{"formula": "orthorhombic Nb6Cu3Ag", "sg": "Amm2", "xc": "r2SCAN", "longest distance from Ag to its first shell of neighbours [Å]": 3.316}
{"formula": "orthorhombic Pd5Ag3", "sg": "Cmmm", "xc": "r2SCAN", "longest distance from Ag to its first shell of neighbours [Å]": 2.847}
{"formula": "orthorhombic Ca6PtAg", "sg": "Amm2", "case": "uniaxial [010] strain of +0.75%", "xc": "r2SCAN", "longest distance from Ag to its first shell of neighbours [Å]": 3.338, "mean transverse strain [%]": -0.313}
{"formula": "NaAgF2", "sg": "P21/m", "case": "-1% uniaxial strain along [100]", "xc": "r2SCAN", "longest distance from Ag to its first shell of neighbours [Å]": 2.871, "mean transverse strain [%]": 0.361}
{"formula": "triclinic NaAg2BiBr3Cl3", "sg": "P1", "xc": "r2SCAN", "longest distance from Ag to its first shell of neighbours [Å]": 3.003}